[r²SCAN] Pu2Rh3Al (R-3m): first-neighbor distance r(Rh–Al) = 2.51 Å, nearest-neighbour spacing d(Pu–Pu) = 2.85 Å